Computed values

Task: estimate the r2SCAN+rVV10 with HSE06 band edges result for Ni<sub>i</sub> in zinc-blende InSb (space group F-43m, cubic) (in the growth that favours it most, with chemical potentials relative to the elements of -0.32 eV for Ni) (remark: an unsure finite-size correction; a lower state may be missing; the defect may not keep this charge in a larger cell; not checked against measurements).
Answer: formation energy with Fermi level at valence band top (charge +2) 1.98 eV